First-principles data

| crystal | symmetry | system | method | remark | magnetic moment [μ_B/atom] | experiment |
|---|---|---|---|---|---|---|
| AlGaMn | P4<sub>2</sub>/mmc, #131 | - | v2-sregTM | - | 0.49 | - |
| HgZnNi<sub>2</sub>Pt<sub>8</sub> | I4/mmm, #139 | - | GAM | - | 0.28 | - |
| Ga<sub>2</sub>Fe<sub>2</sub>RhCo<sub>3</sub> | Fmmm, #69 | - | HSE06 | - | 1.36 | - |
| hexagonal Mn<sub>3</sub>Ge | P6<sub>3</sub>/mmc, #194 | +1.2% biaxial strain in the (11-20) plane | r2SCAN+rVV10 | - | 2.66 | unstrained Mn3Ge (D0_22, I4/mmm): saturation moment per atom 0.23 μB (298 K, composition Mn3.4Ge) |
| Pt<sub>3</sub>V | Pm-3m, #221 | -1% uniaxial strain along [111] | PBEsol | doubtful | 0.31 | unstrained Pt3V (Cu3Au type, Pm-3m): saturation moment per atom 0.0253 μB (atomically ordered) |
| VZn2 | P6/mmm | on the lattice of VCu2 | PBEsol | - | 0.38 | - |
| Cu2Br3Cl | Pm | on the lattice of Ag2Br3Cl | r2SCAN+D3(BJ) | - | 0.33 | - |
| CuSr<sub>2</sub>I<sub>6</sub> | C2/m, #12 | - | r2SCAN+rVV10 | - | 0.10 | - |
| NiZn<sub>5</sub>O<sub>6</sub> | C2/m, #12 | +1.5% shear strain between [100] and [010] | AM05 | - | 0.17 | - |
| PtPd<sub>2</sub>V | P4/mmm, #123 | -2.4% biaxial strain in the (100) plane, other dimensions held | HISS | - | 0.41 | - |
| PbAlMn | I4mm, #107 | - | r2SCAN | doubtful: it relaxed to a cell whose proportions differ from the given one's by over 8% | 1.26 | - |
| tetragonal SmCu₂Ge₂ | #139 | - | PBEsol+SOC | not the ground state | 1.12 | - |